{"compound": "SrSn3Ti4O12", "space_group": "Amm2, #38", "method": "hybrid DFT (HSE06)", "calculated electronic band gap [eV]": 2.37}